According to HISS, Bᵢ in cubic boron nitride (BN) (F4̄3m, #216) (total spin moment of 0 μB in the +3 charge state and 1 μB in the +2 charge state) (remark: one charge is never the lowest (negative U); this method missed its lab check) has a transition level ε(2+/3+) measured from the VBM of 3.58 eV and a transition level ε(2+/3+) measured down from the CBM of 3.07 eV.
According to BEEF-vdW on rescaled rev-vdW-DF2 geometries, atomic C on the Al-terminated γ-TiAl(110) surface (indices of the four-atom cell, 1.5 C atoms/nm², most stable site) (remark: the same calculation in rev-vdW-DF2 missed its lab check on pure metals) has an energy of adsorption per C atom from CH₄ gas, releasing 2 H₂ to the gas phase (negative for an exothermic reaction) of 1.34 eV.
At the r2SCAN level, an O atom (bonded to 1 In and 2 Ga; to 3 Ga without the defect; 3.59 Å from the defect) at interstitial H (charge -1; as H on metal; nearest metals Ga at 1.5 Å, Ga at 2.4 Å, Ga at 2.8 Å, Ga at 3.1 Å and Ga at 3.3 Å) in amorphous InGaZnO_x (In/Ga/Zn molar ratio 2/3/1) (remark: such values missed their lab check; a learned potential made the glass; usually not the lowest form at this charge; includes a lasting rearrangement of the glass) shows a C_Q(¹⁷O) of 6.05 MHz and a ηQ of 0.30.
According to r2SCAN, Zn₂SnO₄ (P₄₁₂₂) with 12.5% Si substitution for Zn (3.1×10²¹ cm⁻³) (ordered array of neutral impurities, 4 nearest-neighbor O, pure host's r2SCAN lattice, local symmetry 1, spin-orbit coupling neglected) (remark: not checked against measurements) has a computed undoped host band gap of 2.006 eV.
At the HSE06 level, the Zr_Al–La_Al complex in sapphire (aluminium oxide) (charge +2, spin 1/2, about C1 symmetry, nucleus: O with 3 Al at 1.87 to 1.94 Å, 1 O at 2.09 Å and 1 La at 2.21 Å, 2.09 Å from the atom with the most spin) shows a smallest-magnitude principal value of the ¹⁷O hyperfine tensor of -13.0 MHz, a ¹⁷O A-tensor eigenvalue of intermediate magnitude of -13.5 MHz, a ¹⁷O HFC principal value Aii (greatest in magnitude) of -202 MHz and a core contribution to the ¹⁷O Fermi contact term of 52.6 MHz.
At the HSE06 level, Mnᵢ in zinc-blende Si₀.₅Ge₀.₅ (an ordered alloy, charge 0, spin 3/2, about C3v symmetry, nucleus: Ge with 4 Si at 2.38 to 2.40 Å, 4.9 Å from the atom with the most spin) (remark: the ground state is unsure) shows a net unpaired spin inside the atomic Voronoi polyhedron of 0.011 electrons, an atomic s spin population ρs (PAW sphere) of 0.003 electrons, a p-orbital spin population in the atom's PAW sphere of 0.011 electrons and a d-projected spin magnetization within the atom's PAW sphere of -0.001 electrons.
According to optB86b-vdW, an AbA CaC AbA BcB AbA BcB-stacked 6-layer MoS₂ (atomic planes listed from the bottom, A/B/C for anions and a/b/c for cations) (remark: not checked against measurements) has an avg. ESP at layer 2 atoms minus avg. ESP at layer 1 atoms (bottom-up numbering) of 65.4 mV, an avg. ESP at layer 3 atoms minus avg. ESP at layer 2 atoms (bottom-up numbering) of -58.2 mV, an avg. ESP at layer 4 atoms minus avg. ESP at layer 3 atoms (bottom-up numbering) of -57.9 mV, an avg. ESP at layer 5 atoms minus avg. ESP at layer 4 atoms (bottom-up numbering) of 56.5 mV and an avg. ESP at layer 6 atoms minus avg. ESP at layer 5 atoms (bottom-up numbering) of -65.3 mV.
At the r2SCAN with half a core hole level, an O atom (neighbours Ga at 1.78 Å (which has 4 O), Ga at 1.79 Å (4 O); 3.12 Å from the defect) at an O vacancy (charge +2; the missing O was bonded to 2 In and 1 Ga; nearest metals In at 2.2 Å, In at 2.3 Å, Ga at 2.8 Å, Ga at 3.3 Å and Ga at 3.5 Å) in a-In-Ga-O (cation ratio In:Ga = 1:2) (convolved with a 1 eV broadening function, energies calibrated on the observed peak of ZnO) (remark: such values missed their lab check; a learned potential made the glass; includes a lasting rearrangement of the glass) shows an O K-edge XANES onset energy at σ = 0.25 Mb of 532.22 eV, a normalized first moment of the O K-edge XAS spectrum over 528–548 eV of 538.86 eV, an O K-edge XANES peak energy (peak 1 of 3) of 534.6 eV, an O K-edge absorption peak energy (2nd of 3 peaks) of 537.3 eV and a position of the 3rd of 3 oxygen K-edge X-ray absorption peaks of 546.5 eV.